Calculated properties

Within HSE06, Au_Si in 4H-SiC (most favourable atomic arrangement for each defect charge) (remark: not checked against measurements) is found to have a lowest principal value of the elastic dipole (positive if it expands the crystal) (charge -1, Fermi level at the valence band top) of 8.9 eV, a middle principal value of the elastic dipole (positive if it expands the crystal) (charge -1, Fermi level at the valence band top) of 8.9 eV and a highest principal value of the elastic dipole (positive if it expands the crystal) (charge -1, Fermi level at the valence band top) of 22.6 eV. Within r2SCAN, the V_O–V_O pair in baddeleyite-type HfO2 (most favourable atomic arrangement for each defect charge) (remark: the supercell may bias an open shell's anisotropy; not checked against measurements) is found to have a lowest principal value of the elastic dipole (positive if it expands the crystal) (charge -1, Fermi level at the valence band top) of -7.5 eV, a middle principal value of the elastic dipole (positive if it expands the crystal) (charge -1, Fermi level at the valence band top) of -5.0 eV and a highest principal value of the elastic dipole (positive if it expands the crystal) (charge -1, Fermi level at the valence band top) of 2.8 eV.